crystal & space group & case & theory & result & experiment \\
\hline
Mg$_{2}$Zn$_{2}$S$_{3}$Se & No. 160 & - & DFT (PBEsol) & onset of strong absorption (10 per μm) 3.552 eV; reflectance at 589 nm 19.95 %; refractive index at 589 nm 2.611; extinction coefficient at 589 nm 0.077; refractive index at 193 nm 2.382; extinction coefficient at 193 nm 1.754 & - \\
zinc-blende magnesium telluride & - & -4.5% strain along [111], no Poisson relaxation & revPBE0 & onset of strong absorption (10 per μm) 5.061 eV; reflectance at 589 nm 14.80 %; refractive index at 589 nm 2.250; extinction coefficient at 589 nm 0.000; refractive index at 193 nm 2.494; extinction coefficient at 193 nm 2.707 & - \\
Bi2SiN2O2 & P-3m1 & on the lattice of Bi2CN2O2 & DFT (PBEsol) & onset of strong absorption (10 per μm) 1.244 eV; reflectance at 589 nm 25.18 %; refractive index at 589 nm 2.897; extinction coefficient at 589 nm 0.550; refractive index at 193 nm 2.075; extinction coefficient at 193 nm 1.852 & - \\
LiICl$_{2}$ & No. 194 & - & N12-SX & onset of strong absorption (10 per μm) 4.569 eV; reflectance at 589 nm 11.43 %; refractive index at 589 nm 2.021; extinction coefficient at 589 nm 0.000; refractive index at 193 nm 0.940; extinction coefficient at 193 nm 1.220 & - \\
HfZrMo$_{4}$O$_{16}$ & No. 5 & - & SCAN & onset of strong absorption (10 per μm) 3.657 eV; reflectance at 589 nm 17.48 %; refractive index at 589 nm 2.437; extinction coefficient at 589 nm 0.000; refractive index at 193 nm 2.071; extinction coefficient at 193 nm 1.182 & - \\
NaGaTe2 & P-4m2, tetragonal & (001) plane strained biaxially by -0.5% & r2SCAN meta-GGA & onset of strong absorption (10 per μm) 2.624 eV; reflectance at 589 nm 22.37 %; refractive index at 589 nm 2.790; extinction coefficient at 589 nm 0.115; refractive index at 193 nm 1.756; extinction coefficient at 193 nm 2.141 & - \\
PbTiO3 & R-3c & - & M08-SO & onset of strong absorption (10 per μm) 7.036 eV; reflectance at 589 nm 14.63 %; refractive index at 589 nm 2.239; extinction coefficient at 589 nm 0.000; refractive index at 193 nm 2.886; extinction coefficient at 193 nm 0.016 & PbTiO3 (tetragonal, P4mm): refractive index 2.75 (at 589 nm) \\
NaVBr6 & F-43m & - & HSE06 hybrid DFT & onset of strong absorption (10 per μm) 1.658 eV; reflectance at 589 nm 28.25 %; refractive index at 589 nm 1.729; extinction coefficient at 589 nm 1.481; refractive index at 193 nm 1.257; extinction coefficient at 193 nm 0.911 & - \\
BeHg$_{3}$SeTe$_{3}$ & No. 38 & at 2 GPa & TASK & onset of strong absorption (10 per μm) 2.074 eV; reflectance at 589 nm 31.09 %; refractive index at 589 nm 3.441; extinction coefficient at 589 nm 0.500; refractive index at 193 nm 2.189; extinction coefficient at 193 nm 1.632 & - \\
WO$_{3}$ (tungsten trioxide) & No. 182 & - & r2SCAN50 & onset of strong absorption (10 per μm) 5.866 eV; reflectance at 589 nm 15.59 %; refractive index at 589 nm 2.305; extinction coefficient at 589 nm 0.000; refractive index at 193 nm 3.557; extinction coefficient at 193 nm 1.162 & WO3 (P21/c): refractive index 2.5 (single crystal, 298 K, mean of principal indices, modified Chaulnes method) \\
Sr$_{3}$ZnO$_{4}$ & No. 38 & constrained to the Ba$_{3}$ZnO$_{4}$ lattice & DD-r2SCANH & onset of strong absorption (10 per μm) 4.788 eV; reflectance at 589 nm 7.168 %; refractive index at 589 nm 1.731; extinction coefficient at 589 nm 0.000; refractive index at 193 nm 1.892; extinction coefficient at 193 nm 0.282 & - \\
SnGe3Se3Te & Amm2 & +1% biaxial strain in the (100) plane & r2SCAN0 & onset of strong absorption (10 per μm) 1.490 eV; reflectance at 589 nm 61.33 %; refractive index at 589 nm 6.873; extinction coefficient at 589 nm 3.019; refractive index at 193 nm 1.030; extinction coefficient at 193 nm 2.112 & - \\
Li$_{2}$BaSiO$_{4}$ (lithium barium orthosilicate) & No. 121 & (100) plane strained biaxially by -1% & GW (G0W0 from HSE06) & onset of strong absorption (10 per μm) 8.651 eV; reflectance at 589 nm 6.185 %; refractive index at 589 nm 1.662; extinction coefficient at 589 nm 0.000; refractive index at 193 nm 1.817; extinction coefficient at 193 nm 0.000 & - \\
cubic strontium titanate & No. 221 & sheared by +1.5% between the [001] and [110] axes & HSE06 hybrid DFT & onset of strong absorption (10 per μm) 4.139 eV; reflectance at 589 nm 14.43 %; refractive index at 589 nm 2.225; extinction coefficient at 589 nm 0.000; refractive index at 193 nm 2.164; extinction coefficient at 193 nm 1.531 & unstrained SrTiO3 (cubic, Pm-3m): refractive index 2.409 (at 589 nm, synthetic) \\
CuC$_{2}$N$_{3}$ (copper(I) dicyanamide) & No. 63 & sheared by +1.2% between the [001] and [100] axes & DD-RSH-CAM & onset of strong absorption (10 per μm) 5.106 eV; reflectance at 589 nm 10.73 %; refractive index at 589 nm 1.974; extinction coefficient at 589 nm 0.000; refractive index at 193 nm 2.190; extinction coefficient at 193 nm 0.960 & - \\
SiSe$_{2}$ (silicon diselenide) & No. 72 & - & DSH & onset of strong absorption (10 per μm) 4.843 eV; reflectance at 589 nm 14.39 %; refractive index at 589 nm 2.222; extinction coefficient at 589 nm 0.000; refractive index at 193 nm 3.369; extinction coefficient at 193 nm 0.971 & - \\
Ge$_{2}$SiN$_{4}$ & No. 122 & -2% [001] uniaxial strain & HSE06 hybrid DFT & onset of strong absorption (10 per μm) 6.029 eV; reflectance at 589 nm 12.84 %; refractive index at 589 nm 2.117; extinction coefficient at 589 nm 0.000; refractive index at 193 nm 2.645; extinction coefficient at 193 nm 0.239 & - \\
NiC$_{2}$O$_{4}$ (nickel oxalate) & No. 14 & - & r2SCAN meta-GGA & onset of strong absorption (10 per μm) 3.468 eV; reflectance at 589 nm 11.60 %; refractive index at 589 nm 2.033; extinction coefficient at 589 nm 0.000; refractive index at 193 nm 1.864; extinction coefficient at 193 nm 0.867 & - \\
MgMoN$_{2}$ & No. 194 & sheared by +1.5% between the [11$\bar{2}$0] and [0001] axes & mTASK & onset of strong absorption (10 per μm) 2.401 eV; reflectance at 589 nm 34.28 %; refractive index at 589 nm 3.823; extinction coefficient at 589 nm 0.085; refractive index at 193 nm 2.964; extinction coefficient at 193 nm 1.741 & - \\
SrO$_{2}$ (strontium peroxide) & No. 62 & - & TASK & onset of strong absorption (10 per μm) 7.697 eV; reflectance at 589 nm 5.108 %; refractive index at 589 nm 1.584; extinction coefficient at 589 nm 0.000; refractive index at 193 nm 1.687; extinction coefficient at 193 nm 0.026 & - \\
CsK$_{2}$TlCl$_{4}$ & No. 10 & (010) plane strained biaxially by +0.5% & HSE06 hybrid DFT & onset of strong absorption (10 per μm) 5.320 eV; reflectance at 589 nm 6.768 %; refractive index at 589 nm 1.703; extinction coefficient at 589 nm 0.000; refractive index at 193 nm 2.025; extinction coefficient at 193 nm 0.870 & - \\
LiAgPb$_{2}$Cl$_{6}$ & No. 146 & - & HSE06 hybrid DFT & onset of strong absorption (10 per μm) 4.810 eV; reflectance at 589 nm 12.12 %; refractive index at 589 nm 2.068; extinction coefficient at 589 nm 0.000; refractive index at 193 nm 2.716; extinction coefficient at 193 nm 0.967 & - \\
Ir$_{4}$Sb$_{4}$TeS$_{3}$ & No. 146 & constrained to the Ir$_{4}$Bi$_{4}$TeS$_{3}$ lattice & DFT (PBEsol) & onset of strong absorption (10 per μm) 1.552 eV; reflectance at 589 nm 52.31 %; refractive index at 589 nm 5.330; extinction coefficient at 589 nm 2.153; refractive index at 193 nm 1.538; extinction coefficient at 193 nm 2.428 & - \\
AuRhO2 & R-3m & +5.4% shear strain between [1-100] and [0001] & DFT (PBEsol) & onset of strong absorption (10 per μm) 1.213 eV; reflectance at 589 nm 39.32 %; refractive index at 589 nm 3.074; extinction coefficient at 589 nm 1.915; refractive index at 193 nm 1.850 & - \\
B$_{6}$NP$_{5}$ & No. 25 & (001) plane strained biaxially by -3% & HSE06 hybrid DFT & onset of strong absorption (10 per μm) 4.438 eV; reflectance at 589 nm 23.28 %; refractive index at 589 nm 2.865; extinction coefficient at 589 nm 0.002; refractive index at 193 nm 4.160; extinction coefficient at 193 nm 1.213 & - \\
SrN$_{6}$ & No. 11 & +0.5% [100] uniaxial strain & revM11 & onset of strong absorption (10 per μm) 10.69 eV; reflectance at 589 nm 5.779 %; refractive index at 589 nm 1.633; extinction coefficient at 589 nm 0.000; refractive index at 193 nm 1.753; extinction coefficient at 193 nm 0.000 & - \\
Hf$_{4}$ZrTiN$_{4}$O$_{6}$ & No. 8 & at 2 GPa & HSE06 hybrid DFT & onset of strong absorption (10 per μm) 3.823 eV; reflectance at 589 nm 16.04 %; refractive index at 589 nm 2.336; extinction coefficient at 589 nm 0.000; refractive index at 193 nm 2.560; extinction coefficient at 193 nm 1.071 & - \\
CoPS (cobalt phosphosulfide) & No. 29 & - & r2SCAN meta-GGA & onset of strong absorption (10 per μm) 1.939 eV; reflectance at 589 nm 51.69 %; refractive index at 589 nm 5.920; refractive index at 193 nm 1.788; extinction coefficient at 193 nm 2.299 & - \\
Li2AgF3 & P-3m1 & at 4.5 GPa & DFT (PBEsol) & onset of strong absorption (10 per μm) 3.768 eV; reflectance at 589 nm 9.797 %; refractive index at 589 nm 1.911; extinction coefficient at 589 nm 0.000; refractive index at 193 nm 1.303; extinction coefficient at 193 nm 0.655 & - \\
SeOCl$_{2}$ & No. 11 & at 0.5 GPa & r2SCAN+D3(BJ) & onset of strong absorption (10 per μm) 3.603 eV; reflectance at 589 nm 14.10 %; refractive index at 589 nm 2.202; extinction coefficient at 589 nm 0.000; refractive index at 193 nm 1.274; extinction coefficient at 193 nm 0.528 & - \\
Ag$_{3}$AlGa$_{2}$S$_{6}$ & No. 159 & - & r2SCAN meta-GGA & onset of strong absorption (10 per μm) 2.470 eV; reflectance at 589 nm 28.80 %; refractive index at 589 nm 3.297; extinction coefficient at 589 nm 0.238; refractive index at 193 nm 2.429; extinction coefficient at 193 nm 1.807 & - \\
Ba2CdSe2F2 & P-4m2 & - & TASK & onset of strong absorption (10 per μm) 4.300 eV; reflectance at 589 nm 11.87 %; refractive index at 589 nm 2.051; extinction coefficient at 589 nm 0.000; refractive index at 193 nm 2.063; extinction coefficient at 193 nm 0.970 & - \\